Sc2Ge2Se2S3 [P3m1] by PET-OMat-S (machine-learned potential) (remark: doubtful: it includes the strain energy of another functional's geometry) → enthalpy of mixing ΔH_mix from the P-3m1 end members Sc2Ge2Se5 and Sc2Ge2S5 11.34 meV/atom